Calculated properties

[r2SCAN+rVV10] GeSiCSn in R3m: mean atomic volume = 17 Å^3/atom
[DFT (PBE)] Sc3Y2N5 in I4/mmm: density = 4.925 g/cc, average nearest-neighbor distance = 2.254 Å, length of lattice vector a = 3.328 Å, cell parameter along the c axis = 23.31 Å, avg. NN distance at the Y site (6 neighbors) = 2.391 Å